a bilayer of ZrSSe (S-Zr-Se from the bottom) on HfSe2 in AbC CaB stacking, sites lettered from the bottom, anions in capitals, strained to a common lattice; r²SCAN+rVV10 (remark: not checked against measurements); energy relative to AbC AbC stacking: 78.15 meV per unit cell; interlayer spacing between the facing atomic planes: 3.648 Å; electrostatic potential step (vacuum above minus below): -101.1 mV
a bilayer of BiTeCl (Cl-Bi-Te from the bottom) on BiTeCl (Te-Bi-Cl from the bottom) in AbC CaB stacking, sites lettered from the bottom, anions in capitals; rev-vdW-DF2 (remark: not checked against measurements; sensitive to the choice of valence shells); energy relative to AbC AbC stacking: 86.52 meV per unit cell; interlayer spacing between the facing atomic planes: 3.573 Å
parallel bilayer of MgBr2 in AbC CaB stacking, stacking listed bottom to top, anions in uppercase; r²SCAN+rVV10 (remark: not checked against measurements); energy relative to AbC AbC stacking: 51.21 meV per unit cell; interlayer spacing between the facing atomic planes: 3.905 Å
PtSe2/MgCl2 heterostructure (PtSe2 bottom, MgCl2 top), layers parallel, midway between AbC AbC and AbC BcA stacking, atomic planes listed from the bottom, A/B/C for anions, layers strained to share one in-plane unit cell; rev-vdW-DF2 (remark: not checked against measurements; sensitive to the choice of valence shells); energy relative to AbC AbC stacking: 10.95 meV per unit cell; interlayer spacing between the facing atomic planes: 3.272 Å